{"formula": "alpha-quartz SiO2", "sg": "P3_221", "case": "Ge substitutional on Si (GeSi)", "xc": "DFT-r2SCAN", "remark": "this charge state isn't settled", "distance from the Ge atom to its nearest neighbour, O (charge +1) [Å]": 1.71, "displacement of the Ge atom from the lattice site (charge +1) [Å]": 0.20}
{"formula": "formation of Ru(acac)2* + acac* from Ru(acac)3* on Ru(10-11)", "case": "acac: acetylacetonate", "xc": "optB88-vdW//rev-vdW-DF2", "remark": "the same calculation in rev-vdW-DF2 missed its lab check", "energy of the transition state relative to the gas-phase reactant [eV]": -4.88}